Calculated properties

We ran GGA-PBEsol on Sn2PbSi5 [#35] (remark: without LO-TO splitting) and found that its top zone-centre optical mode is 415 cm^-1.